Q: What does DFT-PBEsol give for Ba2Fe3CdAs4 (barium iron cadmium arsenide) (P4/nmm)?
A: The theoretical density is 7.05 g/cm3, the formation energy ΔEcp relative to the most competing phases is 48 meV atom⁻¹ and the electronic density of states at the Fermi level N(EF) is 0.38 per eV per atom.

Q: What does r²SCAN+U give for AgV2O5 (Pna21)?
A: The calculated VBM–CBM gap is 1.09 eV.

Q: What does r²SCAN+U give for a (11-20)-oriented surface of NiTiO3 (nickel titanium oxide) (R3c)?
A: The ionization potential (IP) is 6.80 eV.

Q: What does r²SCAN+rVV10 give for Al2CuSiTe6 (C2)?
A: The magnetization M is 0.00 Bohr magnetons per atom.

Q: What does hybrid DFT (HSE06) give for Sr2RhO5 (Pna21)?
A: The calculated VBM–CBM gap is 1.61 eV.

Q: What does r²SCAN+rVV10 give for Ru2WO7 (P21/c)?
A: The maximum on-site magnetic moment is 0.87 μ_B.

Task: estimate the DFT (r2SCAN) result for Sr2AgF7 (strontium silver fluoride) (P-1).
Answer: formation energy from the elements -3.02 eV/atom

Q: What does DFT (r2SCAN) give for WN2 (tungsten nitride) (P4_2nm) (non-spin-polarized)?
A: The formation energy from the elements is -0.34 eV/atom.

Q: What does r²SCAN+U give for FeSbO4 (P21/c)?
A: The elastic shear modulus is 105 GPa and the elastic modulus (E) is 268 GPa.

Q: What does DFT (r2SCAN) give for RuNb2O6 (ruthenium niobium oxide) (Pbcn)?
A: The volume is 11.2 Å^3/atom.

Q: What does PBEsol+DMFT at 600 K with a fixed double counting give for VF4 (vanadium fluoride) (P2_1/c) (double counting: fixed, bands: pbesol, kelvin: 600)?
A: The spectral weight on magnetic ions normalised to the total at the poorer edge of the DMFT energy gap, assigned 0 if there is no gap or a broad band sets it is 84 %.

Q: What does DFT (r2SCAN) give for Hf3Pd4P4 (Pm)?
A: The bulk modulus B is 153 GPa.

Task: estimate the r²SCAN+rVV10 result for Al2TiTe5 (aluminum titanium telluride) (Cmcm).
Answer: theoretical density 4.65 g/cm3, formation energy ΔEcp relative to the most competing phases 67 meV atom⁻¹, atomisation energy per atom 3.69 eV/atom and electronic density of states at the Fermi level N(EF) 0.24 per eV per atom

Task: estimate the DFT (r2SCAN) result for ZnRh2O5 (zinc rhodium oxide) (P-1).
Answer: theoretical density 6.33 g/cm3, formation energy ΔEcp relative to the most competing phases 118 meV atom⁻¹ and atomisation energy per atom 4.33 eV/atom

Q: What does r²SCAN+rVV10 give for a (100)-oriented surface of Ni-Pd compound Ni4Pd (Cm)?
A: The E_surf is 2.54 J m⁻².

Task: estimate the DFT (r2SCAN) result for brown phase CuNd2BaO5 (remark: 4f levels left out).
Answer: calculated VBM–CBM gap 1.54 eV

Task: estimate the PBEsol+DMFT at 600 K result for RuNb3O10 (ruthenium niobium oxide) (I4/mmm) (double counting: following, bands: pbesol, kelvin: 600).
Answer: spectral weight on magnetic ions normalised to the total at the poorer edge of the DMFT energy gap, assigned 0 if there is no gap or a broad band sets it 0.00 %

Task: estimate the DFT (r2SCAN) result for TiGeRuO6 (Pmn21).
Answer: magnetization M 0.00 Bohr magnetons per atom

Task: estimate the r²SCAN+U result for V3AsO8 (P-42_1m).
Answer: formation energy from the elements -2.20 eV/atom

Q: What does r²SCAN+rVV10 give for ScVAsSe2 (P2/c)?
A: The volume is 21.7 Å^3/atom.

Q: What does r²SCAN+U give for CuFeO5As (Pnma) (remark: not an altermagnet)?
A: The degree of spin polarisation of a current flowing in the best direction is 0.00 %, the maximum altermagnetic splitting ΔE_max is 0.00 eV and the average altermagnetic (AM) splitting of opposite-spin bands is 0.000 eV.

Q: What does r²SCAN+rVV10 give for a (100)-oriented surface of Zn2BeIn4Te9 (zinc beryllium indium telluride) (C2)?
A: The E_surf is 0.49 J m⁻².

Q: What does DFT (r2SCAN) give for CaHfGe2 (calcium hafnium germanide) (Pmmn)?
A: The calculated VBM–CBM gap is 0.00 eV.

Q: What does DFT (r2SCAN) give for ScZr3N5 (scandium zirconium nitride) (P2_1/m) (non-spin-polarized)?
A: The formation energy from the elements is -1.80 eV/atom.